Calculated properties

ZrTi5O3 (P31m) by r2SCAN meta-GGA -> crystallographic density Dx 5.449 g/cc, average nearest-neighbor distance ⟨dNN⟩ 2.127 Å, lattice parameter a 5.214 Å, cell length c 4.900 Å, mean nearest-neighbour (NN) distance of titanium for a coordination number of 3 2.165 Å, mean nearest-neighbour (NN) distance of zirconium for a coordination number of 3 2.234 Å
AgZn2InO4 (I-42m), uniaxially strained by -1% along [110] by HSE06 hybrid DFT -> calculated smallest direct gap 1.190 eV, elastic strain energy 0.370 meV atom⁻¹, tension-positive uniaxial stress -0.849 GPa
BaCuZnAl (R3m) by GGA-PBEsol -> lowest zone-center optical phonon frequency (negative if imaginary) 63.15 cm⁻¹, basal-plane resistivity due to electron-phonon scattering at room temperature 22.02 uOhm cm, ρph(300 K) along c 64.70 uOhm cm, λ 0.536, mean free path of electrons at room temperature 6.782 nm
Rb2PtS2 (Immm) by RPA@r2SCAN -> formation enthalpy -1.13 eV/atom
WMoSi2C4 (P3m1), +1% uniaxial strain along [0001] by PET-OMat-S (machine-learned potential) -> lowest zone-center optical phonon frequency (negative if imaginary) 51.58 cm⁻¹
Ga3Al2P2Sb3 (R3m), +1% equibiaxial strain in (0001), other strain components zero by r2SCAN meta-GGA -> elastic strain energy 2.535 meV atom⁻¹, average in-plane stress (tensile positive) 1.566 GPa
Sr5CaAg4Li2 (C2/m) by DFT-LDA -> N(E) within ~0.4 eV of EF 0.745 states/eV per atom
Zr2NTe (P63/mmc) by r2SCAN+SOC -> N(E) within ~0.2 eV of EF 0.373 states/eV per atom
TaVIr6Al4 (I4/mmm), uniaxially strained by -1.2% along [001] by DFT-LDA -> N(E) within ~0.4 eV of EF 0.381 states/eV per atom
BeZn3O4 (I-42m), at 2.5 GPa by DD-PBE0 -> calculated smallest direct gap 4.208 eV
yttrium orthoaluminate (YAlO3) (Pmc21) by HISS+SOC -> calculated smallest direct gap 6.958 eV
MgScIrSi (F-43m) by MACE-MPA-0 (machine-learned potential) -> volume 15.6 A^3/atom
SnInAsSe (P3m1) by PET-OMAD-S+D3(BJ) (machine-learned potential) -> lowest zone-center optical phonon frequency (negative if imaginary) 37.79 cm⁻¹
LaPtZn (P63/mmc) by r2SCAN meta-GGA -> volume 22.4 A^3/atom
silver aluminium telluride (AgAlTe2) (I-42d), at 8 GPa by r2SCAN meta-GGA -> lattice parameter a 6.138 Å, cell length c 11.50 Å, crystallographic density Dx 5.980 g/cc, average nearest-neighbor distance ⟨dNN⟩ 2.572 Å, minimum distance from Ag to its nearest neighbors 2.670 Å, maximum distance from Ag to its first-shell neighbors 2.670 Å; vs experiment: AgAlTe2 (chalcopyrite, I-42d) at ambient pressure: a = 6.309, c = 11.85 Å (298 K)
tungsten sulfoselenide (WSeS) (P-3m1), SL with (m, n) = (4, 4) by r2SCAN+D3(BJ) -> volume 19.2 A^3/atom
BeCd2ZnSe4 (R3m) by GGA-PBEsol (remark: doubtful) -> static k value 10.7
HgSn3Te3Se (Amm2) by HISS -> volume 31.6 A^3/atom
KLaHf2O6 (P4/mmm), in the KLaTi2O6 lattice by DD-r2SCANH -> calculated band gap Eg 6.07 eV
Sr7CaP4 (R3m) by PET-MAD-S 1.6 (machine-learned potential) -> volume 40.9 A^3/atom
La3TlC (Pm-3m) by GGA-PBEsol -> ν (Hill average) 0.246, speed of sound (longitudinal, polycrystalline) 3.797 km/s, transverse wave speed cT in a polycrystalline solid 2.204 km/s, Debye temperature derived from elastic moduli 241.3 K
B2Cl3I3 (P-6), at 0.5 GPa by HSE06+D3 -> lattice parameter a 6.895 Å, cell length c 6.811 Å, crystallographic density Dx 3.012 g/cc, average nearest-neighbor distance ⟨dNN⟩ 1.920 Å, minimum distance from I to its nearest neighbors 2.105 Å, maximum distance from I to its first-shell neighbors 2.105 Å
strontium scandate (SrSc2O4) (Cmcm) by r2SCAN+D3(BJ)-ATM (remark: doubtful: it includes the strain energy of another functional's geometry) -> formation enthalpy -3.68 eV/atom
lutetium oxyselenide (Lu2O2Se) (P-3m1) by r2SCAN+D3(BJ) -> calculated band gap Eg 2.51 eV